First-principles data

We ran r²SCAN on a P_C center (site 5 of 5) in Si6C5Ge (space group Pm, #6) (5% P-doped) and found that its density of states within about 0.4 eV of the Fermi energy is 0.103 states/eV per atom.

We ran GGA-PBEsol on a (010)-oriented MnCoB2 surface (space group Pmc2_1, #26) (7.9-Å-thick slab) and found that its surface energy is 3.42 J m-2.

We ran r²SCAN on Hf substituting for K in KNbO3 (space group Pm) (1 in 6) (remark: doubtful: the moment doesn't fit the electron count, so bands are partly filled on this k-mesh) and found that its calculated widest band gap in the vicinity of the Fermi level is 2.614 eV and its calculated E_LUMO − E_HOMO is 0.000 eV.

We ran r2SCAN+D3(BJ)-ATM on a nanosheet of SnTeS4 (space group P2/m, #10) (1L nanosheet) and found that its calculated lowest direct bandgap is 1.280 eV.

We ran v2-sregTM on NbW6 (space group C2/m) and found that its density of states within about 0.4 eV of the Fermi energy is 0.400 states/eV per atom.

We ran HSE on SnNi2S3 (space group P-3m1, #164) (remark: doubtful) and found that its total magnetic moment per atom is 0.17 Bohr magnetons per atom.

We ran r2SCAN+rVV10 on a neutral P vacancy (site 1 of 3) in In2PSb (space group Pm) (24-atom cell, from the pure elements) and found that its defect formation energy is 2.20 eV.

When Co6NiCu3 (space group P3m1, #156) is calculated with r²SCAN, the density of states within about 0.4 eV of the Fermi energy is 0.715 states/eV per atom, the spin polarization ratio near the Fermi energy is -61.58 % and the largest on-site spin moment is 1.845 Bohr magnetons.

When a Na_Mg center in güggenite (MgCu2O3) (1 of 8 replaced) is calculated with GGA-PBEsol (remark: doubtful: the cells may be in different spin or electronic states, so their differences needn't come from the stated change), the density of states within about 0.4 eV of the Fermi energy is 0.320 states/eV per atom.

We ran r²SCAN on Sr3Pd3Ga2Sn (space group Amm2, #38) and found that its ΔEf is -0.67 eV per atom.

We ran r2SCAN+SOC on a (110)-oriented Zr4WZn3 surface (space group P4/mmm, #123) (9.5-Å-thick slab) and found that its vacuum work function is 4.22 eV.

When a neutral V_La center in LiLa2FeO6 (space group R-3, #148) (40-atom supercell) is calculated with r²SCAN (remark: not the ground state), the total spin moment per cell is 15 Bohr magnetons and the largest on-site spin moment is 2.389 Bohr magnetons.